formula; space group; system; method; remark; result
AlCu2InO4; P-3m1; -; PBEsol0; -; "calculated widest gap near the Fermi level 2.748 eV; calculated gap between filled and empty levels 2.748 eV"
WGeSi; I4mm; (100) surface, 9.9 Å film; r²SCAN; -; calculated band gap 0.00 eV
Ni2B; I4/mcm; Cu substituting for Ni, 1 in 16; GGA-PBEsol; doubtful: it includes the strain energy of another functional's geometry; substitution energy 0.59 eV
Ir2O8RuW; Cmmm; neutral O vacancy (next to 1 Ir, 1 Ru and 1 W), supercell of 24 atoms; r²SCAN; -; density of states within about 0.4 eV of the Fermi level 0.299 states/eV per atom
AlAsIn3Sb3; Pmmm; In-site Cd (site 2 of 2), 16.7% Cd doping; GGA-PBE; -; density of states within about 0.4 eV of the Fermi level 0.514 states/eV per atom
CHfNTi; P4/mmm; neutral Ti vacancy, -1% biaxial strain in the (001) plane of the ordered structure, 32-atom supercell, referenced to the pure elements; GGA-PBE; doubtful: it includes the strain energy of another functional's geometry; defect formation energy 5.51 eV
Si2TiZr; Pmn2_1; (1 0 0) face, film 7.5 angstroms in thickness; AM05; -; density of states within about 0.2 eV of the Fermi level 0.579 states/eV per atom
CdGa2PdSr; P4/nmm; (1 1 0) face, film 6.6 angstroms in thickness; GGA-PBEsol; doubtful; density of states within about 0.2 eV of the Fermi level 0.557 states/eV per atom